Computed values

Formula & Space group & Theory & Theoretical energy band gap [eV] \\
\hline
K$_4$MgF$_6$ & R$\bar{3}$c, no. 167 & DFT-HSE06 & 8.5 \\
Sc$_2$SnO$_5$ & Cmcm, no. 63 & DFT-HSE06 & 5.3 \\